1. cubic perovskite thallium manganese trifluoride, uniaxial strain ε = +1.5% along [001]: TPSS (remark: doubtful) directionally averaged hole effective mass (harmonic mean) 3.100 m_0